First-principles data

r2SCAN meta-GGA run on Y3Ag2Ga9 (Immm) finished: mean Bader charge (Y) = 1.61 e, mean Bader charge (Ag) = -0.62 e, mean Bader charge (Ga) = -0.40 e
r2SCAN meta-GGA run on MgNi5Ga2 (I4/mmm) finished: mean Bader charge (Mg) = 1.59 e, mean Bader charge (Ni) = -0.44 e, mean Bader charge (Ga) = 0.30 e
r2SCAN+U+rVV10 run on triclinic Ge2WF8 (P-1) finished: mean Bader charge (Ge) = 1.56 e, mean Bader charge (W) = 2.75 e, mean Bader charge (F) = -0.73 e
r2SCAN+U+rVV10 run on triclinic C2H14F2Fe2N2O10S2 (P-1) finished: mean Bader charge (N) = -1.16 e, mean Bader charge (H) = 0.42 e, mean Bader charge (Fe) = 1.58 e, mean Bader charge (C) = 0.32 e, mean Bader charge (O) = -1.39 e, mean Bader charge (S) = 4.07 e
r2SCAN meta-GGA run on tetragonal Sr2Pd3CuAs4 (P-4m2) finished: mean Bader charge (Sr) = 1.43 e, mean Bader charge (Pd) = -0.42 e, mean Bader charge (Cu) = 0.14 e, mean Bader charge (As) = -0.43 e
r2SCAN meta-GGA run on tetragonal Ba2CaPt2 (P4/mbm) finished: mean Bader charge (Ba) = 1.15 e, mean Bader charge (Ca) = 0.94 e, mean Bader charge (Pt) = -1.62 e
r2SCAN meta-GGA run on monoclinic BaO2 (P2_1/c) finished: mean Bader charge (Ba) = 1.58 e, mean Bader charge (O) = -0.79 e
r2SCAN+rVV10 run on Te7O6F30 (P-1) finished: mean Bader charge (Te) = 3.78 e, mean Bader charge (O) = -1.18 e, mean Bader charge (F) = -0.65 e
r2SCAN meta-GGA run on monoclinic CdReO4Br (C2/m) finished: mean Bader charge (Cd) = 1.33 e, mean Bader charge (Re) = 2.96 e, mean Bader charge (O) = -0.94 e, mean Bader charge (Br) = -0.53 e
r2SCAN meta-GGA run on trigonal CaY (P-3m1) finished: mean Bader charge (Ca) = 0.65 e, mean Bader charge (Y) = -0.65 e
r2SCAN meta-GGA run on Sc10In3Bi3 (P-62m) finished: mean Bader charge (Sc) = 1.26 e, mean Bader charge (In) = -2.26 e, mean Bader charge (Bi) = -1.95 e
r2SCAN meta-GGA run on monoclinic LaY15O24 (C2) finished: mean Bader charge (La) = 2.09 e, mean Bader charge (Y) = 2.21 e, mean Bader charge (O) = -1.47 e
r2SCAN meta-GGA run on tetragonal Y2AuSi2 (P4/mbm) finished: mean Bader charge (Y) = 1.61 e, mean Bader charge (Au) = -1.27 e, mean Bader charge (Si) = -0.97 e
r2SCAN meta-GGA run on cubic CaLa2O4 (Fd-3m) finished: mean Bader charge (Ca) = 1.61 e, mean Bader charge (La) = 2.07 e, mean Bader charge (O) = -1.44 e
r2SCAN meta-GGA run on betaII-Li2ZnSiO4 finished: mean Bader charge (Li) = 0.90 e, mean Bader charge (Zn) = 1.32 e, mean Bader charge (Si) = 3.30 e, mean Bader charge (O) = -1.60 e
r2SCAN meta-GGA run on rhombohedral Ca4Ga3 (R-3m) finished: mean Bader charge (Ca) = 1.28 e, mean Bader charge (Ga) = -1.71 e
r2SCAN meta-GGA run on tetragonal Mg12InSn3 (P4/mmm) finished: mean Bader charge (Mg) = 1.18 e, mean Bader charge (In) = -3.53 e, mean Bader charge (Sn) = -3.56 e
r2SCAN meta-GGA run on La2MgRh5B2 (P4/mbm) finished: mean Bader charge (La) = 1.41 e, mean Bader charge (Mg) = 1.54 e, mean Bader charge (Rh) = -0.81 e, mean Bader charge (B) = -0.15 e
r2SCAN meta-GGA run on orthorhombic Li3AuSe2 (Ibam) finished: mean Bader charge (Li) = 0.89 e, mean Bader charge (Au) = -0.19 e, mean Bader charge (Se) = -1.24 e
r2SCAN meta-GGA run on monoclinic Ca6Pd3Ag (P2_1/m) finished: mean Bader charge (Ca) = 1.27 e, mean Bader charge (Pd) = -2.00 e, mean Bader charge (Ag) = -1.60 e
r2SCAN+rVV10 run on monoclinic C7H6AgI2NS (P2_1/c) finished: mean Bader charge (Ag) = 0.32 e, mean Bader charge (C) = 0.08 e, mean Bader charge (N) = -1.35 e, mean Bader charge (H) = 0.18 e, mean Bader charge (S) = 0.47 e, mean Bader charge (I) = -0.52 e
r2SCAN meta-GGA run on orthorhombic Na3Y(CO3)3 (Ama2) finished: mean Bader charge (Na) = 0.90 e, mean Bader charge (Y) = 2.32 e, mean Bader charge (C) = 2.36 e, mean Bader charge (O) = -1.34 e
r2SCAN meta-GGA run on trigonal BaCaPd2P2 (P-3m1) finished: mean Bader charge (Ba) = 1.30 e, mean Bader charge (Ca) = 1.46 e, mean Bader charge (Pd) = -0.51 e, mean Bader charge (P) = -0.87 e
r2SCAN meta-GGA run on MgPt2Sn2 (C2/m) finished: mean Bader charge (Mg) = 1.57 e, mean Bader charge (Pt) = -1.27 e, mean Bader charge (Sn) = 0.48 e